Computed values

Au3Sb2Sr (P-1)
functional: r2SCAN+rVV10
ρλ along the worst axis: 119 ×10⁻¹⁶ Ω m²

InO5Sr4 (I4)
functional: r²SCAN
ρλ along the worst axis: 569 ×10⁻¹⁶ Ω m²

CuMgZr2 (P4mm)
functional: r²SCAN
ρλ along the worst axis: 20.6 ×10⁻¹⁶ Ω m²

HfRh4Sc3 (R-3m)
functional: r²SCAN
ρλ along the worst axis: 11.1 ×10⁻¹⁶ Ω m²

ordered Ti3In0.5Al0.5 (P-6m2)
functional: r²SCAN
ρλ along the worst axis: 46.8 ×10⁻¹⁶ Ω m²
current spin polarization: 5 %

La3Sb2Te (P-3m1)
functional: r2SCAN+rVV10
ρλ along the worst axis: 33.3 ×10⁻¹⁶ Ω m²

Mg2Au4AlSn (R-3m)
functional: r²SCAN
ρλ along the worst axis: 12.9 ×10⁻¹⁶ Ω m²

Cu2Y3Zn4 (C2/m)
functional: r²SCAN
ρλ along the worst axis: 12.8 ×10⁻¹⁶ Ω m²

Al5Ga2Mg4 (P2/m)
functional: r²SCAN
ρλ along the worst axis: 10.5 ×10⁻¹⁶ Ω m²

AgHf2NSc (P4/mmm)
functional: r²SCAN
ρλ along the worst axis: 27.8 ×10⁻¹⁶ Ω m²

Ag5Al4 (C2/m)
functional: r²SCAN
ρλ along the worst axis: 17.0 ×10⁻¹⁶ Ω m²

As2Cu2La (P4/nmm)
functional: r²SCAN
ρλ along the worst axis: 178 ×10⁻¹⁶ Ω m²

Au8CuPt2 (C2/m)
functional: r²SCAN
ρλ along the worst axis: 12.4 ×10⁻¹⁶ Ω m²

Mo5Nb7 (Cmmm)
functional: r²SCAN
ρλ along the worst axis: 9.15 ×10⁻¹⁶ Ω m²

BaCu4S4 (I4/m)
functional: r²SCAN
ρλ along the worst axis: 43.0 ×10⁻¹⁶ Ω m²

CoNiSi (Pnma)
functional: r²SCAN
ρλ along the worst axis: 19.4 ×10⁻¹⁶ Ω m²
current spin polarization: 18 %

AlY4Zn (P4/mmm)
functional: r²SCAN
ρλ along the worst axis: 66.1 ×10⁻¹⁶ Ω m²

InIrSc (P-62m)
functional: r²SCAN
ρλ along the worst axis: 19.8 ×10⁻¹⁶ Ω m²

AlGa2La (C2/m)
functional: r²SCAN
ρλ along the worst axis: 61.1 ×10⁻¹⁶ Ω m²

Ca3MgGa (Cmcm)
functional: r²SCAN
ρλ along the worst axis: 22.7 ×10⁻¹⁶ Ω m²

InPdSr (Pbcm)
functional: r²SCAN
ρλ along the worst axis: 72.4 ×10⁻¹⁶ Ω m²

AlLa5Se4 (I4/m)
functional: r2SCAN+rVV10
ρλ along the worst axis: 32.6 ×10⁻¹⁶ Ω m²

Al4DyNi (Cmcm)
functional: r²SCAN
ρλ along the worst axis: 32.7 ×10⁻¹⁶ Ω m²

Fe2Ni9Zn (P4/mmm)
functional: r²SCAN
ρλ along the worst axis: 11.3 ×10⁻¹⁶ Ω m²
current spin polarization: 72 %

Cr2Zn9Ga3 (P-3m1)
functional: r²SCAN
ρλ along the worst axis: 27.7 ×10⁻¹⁶ Ω m²

FeZn3 (P63/mmc)
functional: r²SCAN
ρλ along the worst axis: 32.8 ×10⁻¹⁶ Ω m²
current spin polarization: 80 %

As4Co4Ti3 (Pm)
functional: r²SCAN
ρλ along the worst axis: 146 ×10⁻¹⁶ Ω m²

Ni5Ir (Cmmm)
functional: r²SCAN
ρλ along the worst axis: 9.05 ×10⁻¹⁶ Ω m²
current spin polarization: 25 %

La4PdCu (P4/mcc)
functional: r²SCAN
ρλ along the worst axis: 29.6 ×10⁻¹⁶ Ω m²

Au4In3Sn3 (P3m1)
functional: r²SCAN
ρλ along the worst axis: 25.7 ×10⁻¹⁶ Ω m²

In2Mg5Sn (I4/mmm)
functional: r²SCAN
ρλ along the worst axis: 14.9 ×10⁻¹⁶ Ω m²

Sc7Mg2 (P-31m)
functional: r²SCAN
ρλ along the worst axis: 42.2 ×10⁻¹⁶ Ω m²
current spin polarization: -10 %